r2SCAN+rVV10 predicts that orthorhombic Rb2GaBS4 (Fddd) has a mean Rb Bader volume of 28.3 Å³, a mean Ga Bader volume of 12.7 Å³, a mean B Bader volume of 4.1 Å³ and a mean S Bader volume of 33.1 Å³.